| Formula | Case | Theory | Wiberg bond order from Zn to the ligand's sulfuryl O | Zn–OH₂ bond order (Wiberg) |
|---|---|---|---|---|
| aqueous-phase [Zn(CH₃O₃S)(H₂O)₅]+ | octahedral, singlet, ligand bound by 1 sulfuryl O; ligand, in any protonation state: methanesulfonate | ωB97M-V/SMD//B3LYP-D4 with no outer waters | 0.12 | 0.11 |